Simulation summary

MACE-MPA-0 (machine-learned potential) predicts that FeSi-type OsSi has a wavenumber of the lowest-lying optical phonon at the Brillouin zone centre (negative if imaginary) of 85.92 1/cm.
PBEsol predicts that 3C-GeC (under biaxial strain of -1.5% in the (110) plane) has a wavenumber of the lowest-lying optical phonon at the Brillouin zone centre (negative if imaginary) of 669.2 1/cm, a mean clamped-ion dielectric constant of 7.806 and a n_avg (long-wavelength limit, mean over directions) of 2.794.
PBEsol gives trigonal aluminum indium gallium arsenide (Al2InGa3As6) (#157) (under biaxial strain of +1.6% in the (0001) plane) a wavenumber of the lowest-lying optical phonon at the Brillouin zone centre (negative if imaginary) of 52.78 1/cm.
PET-MAD-S 1.6 (machine-learned potential) predicts that tetragonal Li2BC2 (#139) has a wavenumber of the lowest-lying optical phonon at the Brillouin zone centre (negative if imaginary) of 245.7 1/cm.
PBEsol gives trigonal indium gallium antimonide (InGaSb2) (#156) a wavenumber of the lowest-lying optical phonon at the Brillouin zone centre (negative if imaginary) of 31.23 1/cm.
CHGNet 0.3.0 (machine-learned potential) gives tetragonal copper gallium sulfide (CuGaS2) (#123) (uniaxially strained by +2% along [001]) a wavenumber of the lowest-lying optical phonon at the Brillouin zone centre (negative if imaginary) of -186.9 1/cm.
r2SCAN gives orthorhombic GeSi7 (#25) a wavenumber of the lowest-lying optical phonon at the Brillouin zone centre (negative if imaginary) of 116.2 1/cm.
CHGNet 0.3.0 (machine-learned potential) predicts that CaF2-type CoSi2 has a wavenumber of the lowest-lying optical phonon at the Brillouin zone centre (negative if imaginary) of 56.72 1/cm.
PET-OMat-S (machine-learned potential) gives tetragonal Ga2InP2As (#119) a wavenumber of the lowest-lying optical phonon at the Brillouin zone centre (negative if imaginary) of 67.17 1/cm.
SevenNet-0 (machine-learned potential) gives RbPbBr3 (Pm-3m) (on the lattice of RbCdBr3) a wavenumber of the lowest-lying optical phonon at the Brillouin zone centre (negative if imaginary) of -44.62 1/cm.
optB88-vdW predicts that γ-InSe (#160) (uniaxially strained by +3% along [0001]) has a wavenumber of the lowest-lying optical phonon at the Brillouin zone centre (negative if imaginary) of 39.89 1/cm.
PBEsol gives rhombohedral scandium aluminum nitride (ScAlN2) (#166) (cell parameters taken from InAlN2) a wavenumber of the lowest-lying optical phonon at the Brillouin zone centre (negative if imaginary) of 169.5 1/cm, a mean clamped-ion dielectric constant of 8.245, a n_avg (long-wavelength limit, mean over directions) of 2.871 and a birefringence (ne − no) of -0.004.